Simulation summary

We ran r²SCAN on HSE06 geometries on the titanium interstitial (Tiᵢ) in monoclinic hafnium dioxide (charge +1, spin 1/2, about Ci symmetry, nucleus: O with 1 Ti at 2.02 Å and 3 Hf at 2.15 to 2.17 Å, 2.02 Å from the atom with the most spin, mean of 2 alike) (remark: in a test radical the isotropic part was over 25% off the all-electron value) and found that its isotropic ¹⁷O hyperfine coupling a is -1.42 MHz and its axial ¹⁷O hyperfine coupling b (A∥ = a + 2b) is -4.01 MHz.
We ran r²SCAN+rVV10//rev-vdW-DF2 on an adlayer of atomic I on Mo/Si-terminated tetragonal MoSi2(110) (1.25 nm² cell) (remark: not checked against measurements) and found that its mean formation energy per adsorbate (5.6 per nm², against I2(g)) is -1.85 eV, its mean formation energy per adsorbate (6.4 per nm², against I2(g)) is -1.66 eV and its mean formation energy per adsorbate (7.2 per nm², against I2(g)) is -1.52 eV.
We ran LAK + Boltzmann transport with a constant relaxation time on CaPtSi [Pnma] (r2SCAN structure, axes b < a < c) (remark: the same calculation in r2SCAN missed its lab check on Hall coefficients for a constant mean free path; a component's sign depends on the scattering that is assumed) and found that its ordinary weak-field Hall coefficient at 295 K (negative if electron-like) (field along a) is 3.64 ×10⁻¹⁰ m³/C, its ordinary weak-field Hall coefficient at 295 K (negative if electron-like) (field along b) is -2.10 ×10⁻¹⁰ m³/C, its ordinary weak-field Hall coefficient at 295 K (negative if electron-like) (field along c) is 1.23 ×10⁻¹⁰ m³/C and its ordinary weak-field Hall coefficient at 295 K (negative if electron-like) (averaged over directions) is 0.923 ×10⁻¹⁰ m³/C.
We ran r²SCAN+rVV10 on pentakis(dimethylamido)tantalum adsorbed on a full inhibitor layer of (dimethylamino)trimethylsilane (bound by SiMe3(NMe2) → SiC5H14N* + ½ H2; 1.9 per nm²), less one molecule per cell, on bare Ru(0001) (1.57 nm² cell) and found that its shortest distance from the molecule's H to the surface's Ru is 2.44 Å, its height of the precursor's Ta above the undisturbed layer's top heavy atom is 0.4 Å and its net Bader charge of the adsorbed molecule is -0.06 e.
We ran optB88-vdW//rev-vdW-DF2 on adsorbed CN on Al/Ni-terminated NiAl(110) (remark: the same calculation in rev-vdW-DF2 missed its lab check) and found that its formation energy (against CH4(g), NH3(g) and H2(g)) is 2.18 eV.
When the Si(GeH₃)(SiH₃)₂-H + HO₂⁻ reaction (Si-H oxidation in water, cluster model of SiGe) (extra explicit H2O: 3, etchant: 1 M, path: alternative to the lowest found, mechanism: one-step oxidation) is calculated with LC-ωPBE-D3(BJ)/SMD//B3LYP-D4 (remark: this method missed its lab check), the Gibbs energy barrier at 25 °C (largest rise from the reactants or any minimum reached first) is 125.6 kJ/mol.
When PH₃ adsorption on the bare alpha-quartz SiO₂(0001) slab capped by siloxane bridges (coverage 0.70 × 10¹⁴ cm⁻², molecular state) is calculated with RPBE-D3//r²SCAN+rVV10 (remark: not checked against measurements), the adsorption energy (negative if bound) is -0.19 eV.
When the reaction Ru(tmm)(CO)3* → Ru(tmm)(CO)2* + CO* on Al-terminated RuAl(100) (tmm: trimethylenemethane) is calculated with harmonic transition-state theory on optB88-vdW//rev-vdW-DF2 (remark: the same calculation in rev-vdW-DF2 missed its lab check on barriers; a bond is so stretched that an adsorbate may be little more than its pieces; DFT didn't follow the whole path), the log10 of the backward rate constant in s⁻¹ (300 °C, per site at unit coverages) is -6.4.
When gaseous SeO2(OH) (name: hydroxodioxoselenium) is calculated with ωB97M-V//ωB97X-D3(BJ) (remark: not checked against measurements), the adiabatic ionization energy is 10.43 eV, the vertical electron affinity is 3.43 eV, the adiabatic electron affinity is 3.93 eV and the anion vertical detachment energy is 4.20 eV.
When interstitial H in amorphous Ga-Zn-O with an Ga/Zn atomic ratio of 2/1 (sample #7, 168 atoms) is calculated with HSE06 (relaxed in HSE06) (remark: a learned potential made the glass; the activation energy is too high, to judge by measurements), the long-range migration barrier from the deepest site (charge +1) is 1.29 eV.
We ran r2SCAN on amorphous indium zinc oxide (2:1 In:Zn) with one O replaced by Cl (at an O site with original bond lengths of 2.11, 2.14 and 2.16 Å (In–O) and 2.39 Å (Zn–O)) (remark: a learned potential made the glass; not checked against measurements; one site in one model) and found that its reaction energy of filling the O vacancy (negative if favourable) (from ½Cl2, charge 0 when empty and +1 when filled, Fermi level at the conduction band minimum) is -2.65 eV and its reaction energy of filling the O vacancy (negative if favourable) (from ½Cl2, charge +2 when empty and +1 when filled, Fermi level at the conduction band minimum) is -0.43 eV.
When a Cl atom (bonded to Si; accepting 2 H bonds from O) of intact adsorbed SiH2Cl2 on a-Al₂O₃ with OH coverage of 7.2 nm⁻² (coverage = 0.90/nm2) is calculated with r²SCAN on r²SCAN+rVV10 geometries (remark: one small patch, and a learned potential made the glass; the surface is metastable, as it has a lower form; a bond of the surface opens), the Bader charge of Cl (ground state) is -0.76 e, the Bader charge of Cl (with the core hole, counting its charge) is 0.00 e and the adsorbate's gain of Bader electrons with the core hole (which overstates the charge transfer) is 0.13.